DFT results

[r²SCAN] Ag (Fm-3m), Re on Ag's site at the coherent twin boundary on (111) (remark: not checked against measurements): E_seg at the site nearest the fault plane, negative for binding = 0.063 eV, segregation energy at the lowest-energy site near the fault (negative = bound) = 0.012 eV
[r2SCAN+rVV10 on rescaled rev-vdW-DF2 geometries] substitutional Ta on one Al site 2.9 Å below the Al-terminated NiAl(100) surface (remark: the same calculation in rev-vdW-DF2 missed its lab check on pure metals): ΔE_seg (this site minus the equivalent site at 5.7 Å depth) = -0.20 eV
[RPBE on r2SCAN geometries] Re (P6_3/mmc), Os on Re's site at the I2 stacking fault on (0001) (remark: not checked against measurements): E_seg at the site nearest the fault plane, negative for binding = 0.172 eV, segregation energy at the lowest-energy site near the fault (negative = bound) = -0.006 eV